Computed values

| formula | case | theory | remark | log10 of the uptake rate on Mo(110) over that on ZrO2 (150 °C) | log10 of the uptake rate on Mo(110) over that on ZrO2 (250 °C) | log10 of the uptake rate on Mo(110) over that on ZrO2 (350 °C) |
|---|---|---|---|---|---|---|
| bare Mo(110) vs. monoclinic ZrO₂(-111) hydroxylated to 4.5 nm⁻² bridging OH | initial uptake of bis(tert-butylimido)bis(dimethylamido)molybdenum with no inhibitor, partial pressure of the precursor: 10 Pa | transition-state theory on optB88-vdW//r²SCAN+rVV10 (no better than guessing on published processes) | r2SCAN+rVV10 missed its lab check on sticking probabilities; first steps on ideal surfaces, not a film's selectivity; this approach missed its lab check on selectivity; uptake on Mo(110) may be too high | 0.0 | 0.0 | 0.2 |